At the r²SCAN level, Pt4Ga3Ge [Pm] shows a minimum platinum–germanium bond distance d_min of 2.51 Å and a minimum platinum–gallium bond distance d_min of 2.53 Å.